Computed values

| Formula | System | Method | Remark | ¹¹⁵In quadrupolar coupling constant C_Q [MHz] |
|---|---|---|---|---|
| low-density a-InGaZnO$_{4}$ (ρ = 5.24 g/cm³) | In atom (bonded to 6 O; to 5 O without the defect; 2.65 Å from the defect) at interstitial H (charge -1; as a hydroxyl; nearest metals Zn at 2.5 Å, In at 2.7 Å, In at 2.9 Å, Zn at 3.0 Å and In at 3.4 Å) | LAK on r2SCAN geometries | such values missed their lab check, which had only other elements; a learned potential made the glass; the structure isn't a minimum in HSE06; it may ionize in a larger cell; metals trap two of the electrons, and in HSE06 such forms are almost never as stable as charge +1 | 332 |
| a-InGaO (In:Ga = 3:1) | In atom (bonded to 5 O at 2.07 to 2.19 Å), defect-free, melt-quenched sample 3 | r2SCAN with semicore states | such values missed their lab check, which had only other elements; a learned potential made the glass | 273 |
| amorphous 10:1:1 indium-gallium-zinc oxide | In atom (bonded to 5 O at 2.03 to 2.19 Å), defect-free, melt-quenched sample 3 | r2SCAN with semicore states | such values missed their lab check, which had only other elements; a learned potential made the glass | 293 |